DFT results

| Compound | Symmetry | Method | Result |
|---|---|---|---|
| CaLi | Pm-3m | DFT-PBEsol | ω_log 18.1 meV; twice the first moment of the Eliashberg function α²F(ω) 95 meV²; thermodynamic critical field Hc at 0 K 0 mT |
| heazlewoodite-type nickel subselenide | - | DFT (r2SCAN) | room-temperature resistivity 16.8 μΩ·cm |